Simulation summary

Crystal	Case	Functional	Remark	Result
an isolated pair of neutral Sr and Pt atoms	lowest electronic state found, head-on collision, by centre-of-mass energy	scalar-relativistic Hartree-Fock	not checked against measurements; lacks spin-orbit coupling, which matters here	closest-approach distance at 1 eV 2.080 Å; closest-approach distance at 3 eV 1.924 Å; closest-approach distance at 10 eV 1.687 Å; closest-approach distance at 30 eV 1.455 Å; closest-approach distance at 100 eV 1.190 Å
free pair of neutral chromium and cesium atoms	lowest-lying state found, central collision (b = 0), energy in the centre-of-mass frame	scalar-relativistic ωB97M-V	not checked against measurements	closest-approach distance at 1 eV 2.288 Å; closest-approach distance at 3 eV 2.044 Å; closest-approach distance at 10 eV 1.731 Å; closest-approach distance at 30 eV 1.438 Å; closest-approach distance at 100 eV 1.129 Å; closest-approach distance at 300 eV 0.872 Å
an isolated pair of neutral V and Co atoms	lowest electronic state found, head-on collision, by centre-of-mass energy	scalar-relativistic MP2	not checked against measurements	closest-approach distance at 100 eV 0.884 Å; closest-approach distance at 300 eV 0.693 Å; closest-approach distance at 1000 eV 0.510 Å
free pair of neutral iron and tin atoms	lowest-lying state found, central collision (b = 0), energy in the centre-of-mass frame	scalar-relativistic LDA	not checked against measurements	closest-approach distance at 1000 eV 0.612 Å; closest-approach distance at 3000 eV 0.4385 Å
an isolated pair of neutral C and Pt atoms	lowest electronic state found, head-on collision, by centre-of-mass energy	scalar-relativistic LDA	not checked against measurements	closest-approach distance at 300 eV 0.649 Å; closest-approach distance at 1000 eV 0.4476 Å; closest-approach distance at 3000 eV 0.2984 Å
an isolated pair of neutral B and Te atoms	lowest electronic state found, head-on collision, by centre-of-mass energy	scalar-relativistic ωB97M-V	not checked against measurements	closest-approach distance at 1000 eV 0.4067 Å; closest-approach distance at 3000 eV 0.2561 Å
an isolated pair of neutral Sn and Os atoms	lowest electronic state found, head-on collision, by centre-of-mass energy	scalar-relativistic MP2	not checked against measurements; lacks spin-orbit coupling, which matters here	closest-approach distance at 1 eV 1.945 Å; closest-approach distance at 3 eV 1.878 Å; closest-approach distance at 10 eV 1.730 Å; closest-approach distance at 30 eV 1.517 Å; closest-approach distance at 100 eV 1.246 Å
free pair of neutral cesium and thallium atoms	lowest-lying state found, central collision (b = 0), energy in the centre-of-mass frame	scalar-relativistic LDA	not checked against measurements	closest-approach distance at 300 eV 1.051 Å; closest-approach distance at 1000 eV 0.788 Å; closest-approach distance at 3000 eV 0.578 Å
free pair of neutral boron and platinum atoms	lowest-lying state found, central collision (b = 0), energy in the centre-of-mass frame	scalar-relativistic Hartree-Fock	not checked against measurements	closest-approach distance at 300 eV 0.627 Å; closest-approach distance at 1000 eV 0.4237 Å; closest-approach distance at 3000 eV 0.2774 Å
free pair of neutral potassium and vanadium atoms	lowest-lying state found, central collision (b = 0), energy in the centre-of-mass frame	scalar-relativistic PBE0	not checked against measurements	closest-approach distance at 1000 eV 0.4806 Å; closest-approach distance at 3000 eV 0.3195 Å
an isolated pair of neutral S and Co atoms	lowest electronic state found, head-on collision, by centre-of-mass energy	scalar-relativistic MP2	not checked against measurements	closest-approach distance at 1 eV 1.530 Å; closest-approach distance at 3 eV 1.462 Å; closest-approach distance at 10 eV 1.305 Å; closest-approach distance at 100 eV 0.874 Å; closest-approach distance at 300 eV 0.684 Å; closest-approach distance at 1000 eV 0.4703 Å
an isolated pair of neutral He and Cr atoms	lowest electronic state found, head-on collision, by centre-of-mass energy	scalar-relativistic ωB97M-V	not checked against measurements	closest-approach distance at 1 eV 1.652 Å; closest-approach distance at 3 eV 1.325 Å; closest-approach distance at 10 eV 1.045 Å; closest-approach distance at 30 eV 0.802 Å; closest-approach distance at 100 eV 0.543 Å; closest-approach distance at 300 eV 0.3659 Å
free pair of neutral beryllium and cesium atoms	lowest-lying state found, central collision (b = 0), energy in the centre-of-mass frame	scalar-relativistic MP2	not checked against measurements	closest-approach distance at 1 eV 2.550 Å; closest-approach distance at 3 eV 2.053 Å; closest-approach distance at 10 eV 1.534 Å; closest-approach distance at 30 eV 1.207 Å; closest-approach distance at 100 eV 0.864 Å; closest-approach distance at 300 eV 0.608 Å
free pair of neutral oxygen and xenon atoms	lowest-lying state found, central collision (b = 0), energy in the centre-of-mass frame	scalar-relativistic r²SCAN	not checked against measurements	closest-approach distance at 1000 eV 0.4759 Å; closest-approach distance at 3000 eV 0.3092 Å
an isolated pair of neutral Nb and Bi atoms	lowest electronic state found, head-on collision, by centre-of-mass energy	scalar-relativistic r²SCAN	not checked against measurements; lacks spin-orbit coupling, which matters here	closest-approach distance at 1 eV 2.102 Å; closest-approach distance at 3 eV 2.012 Å; closest-approach distance at 10 eV 1.818 Å; closest-approach distance at 30 eV 1.578 Å; closest-approach distance at 100 eV 1.275 Å; closest-approach distance at 300 eV 1.001 Å
free pair of neutral cobalt and tin atoms	lowest-lying state found, central collision (b = 0), energy in the centre-of-mass frame	scalar-relativistic ωB97M-V	not checked against measurements	closest-approach distance at 1000 eV 0.616 Å; closest-approach distance at 3000 eV 0.4436 Å
free pair of neutral krypton and palladium atoms	lowest-lying state found, central collision (b = 0), energy in the centre-of-mass frame	scalar-relativistic LDA	not checked against measurements	closest-approach distance at 1000 eV 0.656 Å; closest-approach distance at 3000 eV 0.4676 Å
free pair of neutral neon and mercury atoms	lowest-lying state found, central collision (b = 0), energy in the centre-of-mass frame	scalar-relativistic Hartree-Fock	not checked against measurements	closest-approach distance at 1 eV 2.255 Å; closest-approach distance at 3 eV 1.907 Å; closest-approach distance at 10 eV 1.570 Å; closest-approach distance at 30 eV 1.296 Å; closest-approach distance at 100 eV 1.006 Å; closest-approach distance at 300 eV 0.760 Å
an isolated pair of neutral F and I atoms	lowest electronic state found, head-on collision, by centre-of-mass energy	scalar-relativistic Hartree-Fock	not checked against measurements	closest-approach distance at 1000 eV 0.490 Å; closest-approach distance at 3000 eV 0.322 Å
free pair of neutral oxygen and chromium atoms	lowest-lying state found, central collision (b = 0), energy in the centre-of-mass frame	scalar-relativistic MP2	not checked against measurements	closest-approach distance at 1000 eV 0.3685 Å; closest-approach distance at 3000 eV 0.2284 Å
free pair of neutral zirconium and cadmium atoms	lowest-lying state found, central collision (b = 0), energy in the centre-of-mass frame	scalar-relativistic LDA	not checked against measurements	closest-approach distance at 1000 eV 0.690 Å; closest-approach distance at 3000 eV 0.4869 Å
an isolated pair of neutral Kr and I atoms	lowest electronic state found, head-on collision, by centre-of-mass energy	scalar-relativistic MP2	not checked against measurements	closest-approach distance at 1 eV 2.601 Å; closest-approach distance at 3 eV 2.291 Å; closest-approach distance at 10 eV 1.930 Å; closest-approach distance at 30 eV 1.589 Å; closest-approach distance at 100 eV 1.245 Å; closest-approach distance at 300 eV 0.952 Å
an isolated pair of neutral Xe and Hg atoms	lowest electronic state found, head-on collision, by centre-of-mass energy	scalar-relativistic r²SCAN	not checked against measurements	closest-approach distance at 1 eV 2.702 Å; closest-approach distance at 3 eV 2.339 Å; closest-approach distance at 10 eV 1.952 Å; closest-approach distance at 30 eV 1.630 Å; closest-approach distance at 100 eV 1.309 Å; closest-approach distance at 300 eV 1.048 Å
free pair of neutral rhodium and cesium atoms	lowest-lying state found, central collision (b = 0), energy in the centre-of-mass frame	scalar-relativistic ωB97M-V	not checked against measurements	closest-approach distance at 1000 eV 0.721 Å; closest-approach distance at 3000 eV 0.521 Å
free pair of neutral zinc atoms	lowest-lying state found, central collision (b = 0), energy in the centre-of-mass frame	scalar-relativistic MP2	not checked against measurements	closest-approach distance at 1 eV 2.119 Å; closest-approach distance at 3 eV 1.834 Å; closest-approach distance at 10 eV 1.528 Å; closest-approach distance at 30 eV 1.263 Å; closest-approach distance at 100 eV 1.005 Å; closest-approach distance at 300 eV 0.781 Å
free pair of neutral krypton and tungsten atoms	lowest-lying state found, central collision (b = 0), energy in the centre-of-mass frame	scalar-relativistic CCSD(T)	not checked against measurements	closest-approach distance at 300 eV 0.933 Å; closest-approach distance at 1000 eV 0.686 Å
an isolated pair of neutral Nb and Hf atoms	lowest electronic state found, head-on collision, by centre-of-mass energy	scalar-relativistic MP2	not checked against measurements; lacks spin-orbit coupling, which matters here; less sure, as one determinant describes the pair poorly; far from CCSD(T), as second order isn't enough	closest-approach distance at 1 eV 1.700 Å; closest-approach distance at 3 eV 1.646 Å
free pair of neutral fluorine and tantalum atoms	lowest-lying state found, central collision (b = 0), energy in the centre-of-mass frame	scalar-relativistic r²SCAN	not checked against measurements	closest-approach distance at 300 eV 0.692 Å; closest-approach distance at 1000 eV 0.4921 Å; closest-approach distance at 3000 eV 0.3366 Å
free pair of neutral gallium and arsenic atoms	lowest-lying state found, central collision (b = 0), energy in the centre-of-mass frame	scalar-relativistic LDA	not checked against measurements	closest-approach distance at 1 eV 1.696 Å; closest-approach distance at 3 eV 1.616 Å; closest-approach distance at 10 eV 1.454 Å; closest-approach distance at 30 eV 1.248 Å; closest-approach distance at 100 eV 1.001 Å; closest-approach distance at 300 eV 0.797 Å
an isolated pair of neutral O and Zn atoms	lowest electronic state found, head-on collision, by centre-of-mass energy	scalar-relativistic CCSD(T)	not checked against measurements	closest-approach distance at 1 eV 1.389 Å; closest-approach distance at 3 eV 1.314 Å; closest-approach distance at 10 eV 1.175 Å; closest-approach distance at 30 eV 0.999 Å; closest-approach distance at 100 eV 0.769 Å; closest-approach distance at 300 eV 0.568 Å
free pair of neutral iron and krypton atoms	lowest-lying state found, central collision (b = 0), energy in the centre-of-mass frame	scalar-relativistic Hartree-Fock	not checked against measurements	closest-approach distance at 1 eV 2.615 Å; closest-approach distance at 3 eV 2.115 Å; closest-approach distance at 10 eV 1.686 Å; closest-approach distance at 30 eV 1.360 Å; closest-approach distance at 100 eV 1.044 Å; closest-approach distance at 300 eV 0.805 Å
free pair of neutral cobalt and molybdenum atoms	lowest-lying state found, central collision (b = 0), energy in the centre-of-mass frame	scalar-relativistic MP2	not checked against measurements; far from CCSD(T), as second order isn't enough	closest-approach distance at 1 eV 1.505 Å; closest-approach distance at 3 eV 1.460 Å; closest-approach distance at 10 eV 1.345 Å; closest-approach distance at 30 eV 1.202 Å